Computed values

* clean Pd(111), surface Pd atom (bonded to H and 9 Pd, and to 2 B of the adsorbate; 0.1 Å above the adsorbate-free surface's top heavy atom) beside reacted B2H6 (split into B2H5 (on Pd) and H (on Pd)), 0.95 nm⁻² coverage: r²SCAN on r²SCAN+rVV10 geometries (remark: other products may be lower) ground-state Bader charge of Pd -0.07 e, atoms-in-molecules (AIM) charge on Pd with the core vacancy present and its charge counted 0.13 e
* 4H-SiC, B_Si–Be_Si complex, 4H polytype, charge -1, on the Si site with 4 C at 1.89 to 1.90 Å, atom: Be with 3 C at 1.80 Å, part of the defect: PBEsol ΔSCF on r²SCAN geometries (remark: such values missed their lab check, which had only other elements) Be 1s core-level binding energy shift relative to substitutional Be on the Si site in charge state -2 0.99 eV